compound & symmetry & theory & result \\
\hline
TlY & Cmcm, No. 63 & the RPA on formation and cohesion (on PBEsol's orbitals) & RPA energy of formation ΔEf -0.44 eV per atom; cohesive energy in the random-phase approximation 3.52 eV per atom \\
LaIr5 & P6/mmm & the RPA on formation and cohesion (on PBEsol's orbitals) & RPA energy of formation ΔEf -0.22 eV per atom \\
Mo3Sb & Pm-3n, No. 223 & the RPA on formation and cohesion (on PBEsol's orbitals) & RPA energy of formation ΔEf 0.03 eV per atom; cohesive energy in the random-phase approximation 5.45 eV per atom \\